First-principles data

crystal & space group & case & functional & remark & formation energy per atom [eV/atom] \\
\hline
TiWC & P3m1 & - & PBEsol & - & -0.51 \\
tetragonal Fe$_{2}$Ni$_{2}$Co & P4/n, no. 85 & m/n superlattice, m = 2, n = 2 & SevenNet-l3i5 (machine-learned potential) & - & -0.03 \\
monoclinic PdPtSi$_{2}$ & P2$_{1}$/m, no. 11 & m/n superlattice, m = 3, n = 3 & PET-MAD-S 1.6 (machine-learned potential) & - & -0.60 \\
monoclinic Mg$_{3}$Zn$_{3}$SSe$_{5}$ & Cm, no. 8 & m/n superlattice, m = 2, n = 2 & LDA & doubtful: it includes the strain energy of another functional's geometry & -0.94 \\